Computed values

Crystal  Space group  Case  Functional  Cell volume per atom [Å³/atom]
Zr2NbCN2  Imm2  -  optB88-vdW  12.1
Hg2SeTe  R3m  +1% biaxial strain in the (10-10) plane  PBEsol  31.9
hexagonal Al2CO  P-6m2  P = 3 GPa  r2SCAN  10.2
trigonal Cu-Ni-Sn compound CuNiSn2  P-3m1  -  vdW-DF  19.7